A Zn atom (bonded to 4 O; 3.71 Å from the defect) at interstitial H (charge +1; as a hydroxyl; nearest metals Ga at 2.4 Å, Ga at 2.6 Å, Zn at 2.6 Å, Zn at 2.9 Å and Ga at 3.0 Å) in underdense amorphous InGaZnO4 of density 5.53 g/cm³ was studied in r²SCAN (remark: not checked against measurements; a learned potential made the glass; without the cell's charged background, about 0.2 eV higher per unit of positive charge; with the core hole its sign may differ), where its initial-state Zn 1s binding energy relative to the average for zinc in the defect-free film equals 0.65 eV and its defect-induced initial-state shift in the Zn 1s binding energy of the same atom equals 0.24 eV.